Relaxed structures from a DFT study of these cases:
- an O vacancy with added F near the interface of SiO2 on the polar faces of 4H-SiC
- an O vacancy near the interface of SiO2 on the polar faces of 4H-SiC

They can include metastable forms and reference structures, such as a clean host or a free molecule. Learned potentials proposed many of the starting structures, and made any amorphous part.

A periodic cell (C91FH8O62Si120, charge -1), relaxed in HSE06:
282
Lattice="11.0972 0 0 -0.4268 11.089 0 -0.8096 0.6209 25.9901" pbc="T T T"
C 4.063 4.652 0.538
C 4.94 1.642 0.66
C 1.036 5.35 0.736
C 6.155 6.879 0.728
C 3.17 7.643 0.664
C 8.271 9.052 0.732
C 10.851 0.133 0.786
C 7.959 1.051 0.771
C 1.89 2.401 0.759
C 10.009 3.073 0.774
C 7.028 3.903 0.803
C 9.163 6.063 0.776
C 0.182 8.309 0.802
C 5.304 9.827 0.811
C 2.314 10.581 0.777
Si 3.624 2.918 1.241
Si 2.699 5.854 1.184
Si 0.631 3.691 1.286
Si 5.731 5.143 1.316
Si -0.169 6.537 1.331
Si 7.03 10.341 1.306
Si 1.459 0.694 1.391
Si 6.595 2.189 1.373
Si 8.743 4.33 1.396
Si 7.861 7.33 1.364
Si 4.869 8.096 1.359
Si 1.889 8.831 1.355
Si 9.99 9.511 1.389
Si 4.031 11.057 1.375
Si 9.641 1.395 1.507
C 3.622 2.912 3.171
C 0.619 3.623 3.233
C 5.732 5.127 3.216
C 2.782 5.868 3.163
C 7.875 7.335 3.246
C 4.882 8.088 3.241
C 1.902 8.82 3.243
C 7.033 10.327 3.216
C 1.469 0.685 3.271
C 9.604 1.407 3.342
C 6.591 2.164 3.257
C 8.737 4.367 3.27
C -0.241 6.592 3.25
C 10 9.539 3.27
C 4.033 11.049 3.256
Si 5.307 3.404 3.849
Si 2.333 4.15 3.805
Si 4.451 6.356 3.844
Si 1.486 7.073 3.83
Si 6.593 8.584 3.845
Si 6.168 0.442 3.872
Si 3.183 1.196 3.858
Si 0.216 1.929 3.908
Si 8.301 2.649 3.893
Si 10.458 4.864 3.863
Si 7.443 5.606 3.856
Si 9.591 7.81 3.877
Si 3.603 9.317 3.87
Si 0.618 10.042 3.88
Si 8.73 10.768 3.902
C 2.344 4.135 5.732
C 4.462 6.357 5.749
C 1.489 7.084 5.742
C 6.592 8.577 5.746
C 6.169 0.427 5.764
C 3.185 1.184 5.765
C 0.202 1.91 5.794
C 8.297 2.643 5.776
C 5.312 3.393 5.753
C 10.446 4.862 5.76
C 7.445 5.606 5.752
C 9.585 7.82 5.77
C 3.607 9.314 5.768
C 0.622 10.042 5.779
C 8.725 10.767 5.785
Si 1.48 0.681 6.397
Si 9.583 1.408 6.38
Si 6.586 2.149 6.376
Si 3.61 2.906 6.382
Si 0.641 3.642 6.369
Si 8.734 4.373 6.364
Si 5.733 5.123 6.362
Si 2.761 5.855 6.371
Si -0.216 6.588 6.358
Si 7.869 7.338 6.358
Si 4.887 8.078 6.374
Si 1.905 8.805 6.382
Si 10.011 9.541 6.393
Si 7.017 10.289 6.395
Si 4.035 11.036 6.39
C 8.734 4.366 8.249
C 5.729 5.12 8.248
C -0.211 6.59 8.243
C 7.863 7.341 8.239
C 1.48 0.68 8.293
C 9.578 1.4 8.257
C 6.582 2.135 8.263
C 3.614 2.895 8.287
C 0.646 3.637 8.255
C 2.759 5.851 8.278
C 4.888 8.075 8.272
C 1.907 8.805 8.279
C 10.012 9.544 8.283
C 7.015 10.29 8.29
C 4.035 11.03 8.29
Si 10.043 3.114 8.843
Si 6.994 3.866 8.832
Si 9.165 6.123 8.818
Si 7.876 0.927 8.912
Si 4.882 1.661 8.936
Si 1.91 2.41 8.919
Si 4.034 4.617 8.912
Si 1.054 5.354 8.903
Si 6.165 6.84 8.885
Si 3.188 7.574 8.911
Si 0.199 8.308 8.894
Si 8.298 9.054 8.898
Si 5.309 9.794 8.921
Si 2.331 10.531 8.911
Si -0.663 11.275 8.903
C 10.054 3.098 10.707
C 6.984 3.852 10.684
C 9.163 6.125 10.669
C 7.879 0.928 10.825
C 1.908 2.414 10.829
C 4.038 4.613 10.822
C 1.052 5.346 10.816
C 6.166 6.836 10.784
C 3.193 7.572 10.82
C 0.194 8.3 10.788
C 8.295 9.05 10.795
C 5.309 9.79 10.827
C 2.327 10.529 10.803
C -0.668 11.279 10.798
C 4.88 1.655 10.869
Si 8.734 4.358 11.086
Si 1.472 0.68 11.405
Si 9.588 1.43 11.449
Si 6.606 2.168 11.446
Si 5.771 5.097 11.382
Si 2.764 5.847 11.448
Si -0.257 6.564 11.388
Si 7.883 7.303 11.38
Si 1.897 8.803 11.413
Si 10.014 9.547 11.388
Si 7.021 10.285 11.435
Si 3.6 2.905 11.497
Si 0.604 3.625 11.452
Si 4.901 8.065 11.459
Si 4.021 11.003 11.478
C 8.74 4.338 12.81
C 1.475 0.678 13.265
C 5.817 5.081 13.263
C -0.285 6.531 13.29
C 7.901 7.269 13.276
C 1.878 8.796 13.29
C 10.016 9.558 13.259
C 7.02 10.28 13.326
C 9.582 1.452 13.431
C 6.621 2.178 13.379
C 0.563 3.625 13.409
C 2.784 5.859 13.355
C 4.918 8.056 13.403
C 4.017 10.981 13.404
C 3.58 2.921 13.463
Si 10.193 4.792 13.838
Si 7.638 5.436 13.784
Si 9.596 7.813 13.834
Si 8.356 2.882 13.868
Si 4.555 6.297 13.915
Si 1.42 7.071 13.887
Si 0.617 10.045 13.878
Si 8.729 10.772 13.927
Si 6.169 0.429 13.962
Si 3.158 1.145 13.966
Si 0.224 1.871 13.993
Si 5.348 3.414 13.953
Si 2.245 4.197 14.037
Si 6.664 8.525 13.953
Si 3.554 9.214 14.031
C 8.719 4.408 15.127
H 1.259 7.142 15.335
O 4.795 6.159 15.544
O 9.542 7.935 15.465
O 0.664 10.204 15.524
O 6.064 0.44 15.579
O 2.943 1.017 15.598
O 5.512 3.625 15.584
O 6.994 8.553 15.584
O 8.736 10.501 15.558
O 0.425 1.648 15.655
O 1.989 4.481 15.656
O 3.324 8.937 15.651
Si 8.49 8.989 16.119
Si 1.52 0.528 16.225
H 8.701 4.448 16.212
Si 5.185 4.91 16.508
Si 6.213 0.734 17.145
H 10.386 1.743 17.072
Si 2.4 5.13 17.09
O 2.441 6.744 17.078
Si 3.071 8.24 17.109
O 7.436 1.765 17.335
O 3.879 4.567 17.394
O 6.27 5.268 17.642
O 4.873 1.432 17.744
O 8.756 8.912 17.685
O 4.524 8.181 17.797
O 1.198 11.458 17.828
O 10.005 1.504 17.926
O 6.068 10.388 17.852
O 2.07 9.077 18.066
O 1.514 4.591 18.328
Si 8.607 2.122 18.389
O 8.731 3.742 18.521
Si 5.578 9.056 18.638
O 8.948 6.442 18.707
Si 8.388 7.951 18.927
O 6.777 8.048 19.025
Si 1.471 10.292 18.955
Si 4.544 2.199 19.138
Si 5.874 5.017 19.235
O 2.988 2.603 19.27
O 5.482 3.463 19.386
Si 8.696 5.038 19.494
Si 1.885 3.71 19.653
H 4.824 5.911 19.711
O 0.09 9.965 19.718
O 8.184 1.405 19.774
O 4.877 9.551 19.989
O 7.215 5.195 20.116
O 0.525 2.996 20.159
O 2.524 10.642 20.154
O 4.955 1.154 20.287
O 9.047 8.549 20.254
O 9.771 4.815 20.672
Si 4.068 10.753 20.679
O 2.425 4.646 20.886
Si 10.086 9.62 20.858
Si 8.678 1.114 21.28
Si -0.506 3.554 21.292
O 9.238 10.917 21.321
O 9.563 2.401 21.713
O 1.005 6.64 21.805
O -0.314 8.914 22.134
O 7.347 0.916 22.193
Si 1.641 5.203 22.207
O 4.531 10.669 22.225
O 0.428 4.137 22.488
F 7.622 6.333 22.856
Si 0.176 7.555 22.855
Si 5.617 11.549 23.071
O 10.056 6.66 23.416
O 2.511 5.463 23.538
O 5.201 1.614 23.782
Si 8.7 5.985 23.945
O 8.623 4.363 24.035
O 1.167 7.892 24.077
O 9.721 2.048 24.338
O 4.134 3.726 24.266
O 5.045 6.033 24.338
O 3.921 8.224 24.303
O 6.617 8.342 24.313
O 6.154 10.737 24.342
O 2.638 1.591 24.38
O 2.339 10.121 24.351
O 8.694 10.409 24.368
O -0.01 11.294 24.351
Si 3.667 5.191 24.655
Si 4.086 2.222 24.764
Si 2.427 8.575 24.815
Si 5.296 7.551 24.857
Si 7.289 9.736 24.879
Si 1.489 11.344 24.929
Si 9.623 11.659 24.92
Si 8.739 3.123 25.069
O 8.283 6.658 25.333
O 7.409 2.13 25.379
H 1.031 3.007 25.653
H 6.233 4.503 25.7
H -0.633 8.918 25.697
H 4.467 10.455 25.709
